Simulation summary

Task: estimate the LDA result for Ca/Ti co-substituted Al₀.₆₇Sc₀.₃₃N in the layered hexagonal phase, kept flat, with cation-site fractions of 2.08% and 2.08%, respectively (stress-free, Al₃₀Sc₁₆TiCaN₄₈ SQS supercell, one configuration) (remark: not checked against measurements).
Answer: energy relative to the wurtzite phase 23.4 meV per formula unit

Q: What does PBEsol give for the Ni interstitial (Niᵢ) in cubic yttrium oxide (in the lowest-lying minimum on its diffusion path) (remark: not checked against measurements)?
A: The relaxation volume (charge 0) is 10.0 Å³.

Task: estimate the r2SCAN result for an Au atom inserted into amorphous La₂O₃ (q = +1, average of the lowest-energy sites of the cells) (remark: a learned potential made the glass).
Answer: Bader charge of Au 0.23 e and net spin moment 0.0 μB

Q: What does optB88-vdW//rev-vdW-DF2 give for the reaction AlH(CH3)2I* → AlH(CH3)I* + CH3* on Al/Cu-terminated η2-CuAl(001) (axes b < c < a) (remark: this method puts whole depositions too far uphill)?
A: The reaction energy (each species adsorbed separately) is -0.42 eV.

Q: What does r2SCAN with HSE06 band edges give for Mo replacing Ta (Mo(Ta)) in Aurivillius-phase strontium bismuth tantalate (#36)?
A: The highest stable charge is 1 e and the lowest stable charge is -1 e.

Q: What does DD-PBE0 on HSE06 geometries give for Ru replacing Al (Ru(Al)) in aluminum nitride (AlN) (charge -2, spin 3/2, about C3v symmetry, nucleus: Al with 4 N at 1.82 to 1.93 Å, 2.91 Å from the atom with the most spin, mean of 3 alike)?
A: The quadrupole coupling eQVzz/h of ²⁷Al is -6.73 MHz and the net spin on the atom (in its Voronoi cell) is 0.014 electrons.

Task: estimate the LAK on r2SCAN geometries result for a Ga atom (bonded to 4 O; 3.19 Å from the defect) at interstitial H (charge -1; as H on metal; nearest metals In at 1.8 Å, In at 2.0 Å, Ga at 3.2 Å, Zn at 3.3 Å and Ga at 3.5 Å) in a-InGaZnO (In:Ga:Zn = 3:1:1) (remark: such values missed their lab check; a learned potential made the glass; usually not the lowest form at this charge).
Answer: quadrupole coupling C_Q of ⁷¹Ga 15.7 MHz

Task: estimate the PBEsol ΔSCF on HSE06 geometries result for a Si atom (bonded to 4 O at 1.61 to 1.75 Å; 2.5 Å from the defect's centre; 4.6 Å into the amorphous SiO2 from the interface at the Si face (0001) of 4H-SiC) at an O vacancy (charge +1; spin moment 1 μB; 5.4 Å into the amorphous SiO2 from the interface at the C face (000-1) of 4H-SiC) in a stack of nitrided SiO₂ on the (0001) and (000-1) faces of 4H-SiC (remark: atoms' shifts narrowly missed their lab check; one small model of the interface; the carrier is trapped on other atoms nearby; the frozen core made Si's shifts 12% too large in test molecules; includes this model's interface dipole).
Answer: final-state (screening) part of the Si 2p shift (relative to the mean line inside the 4H-SiC without the defect) 1.29 eV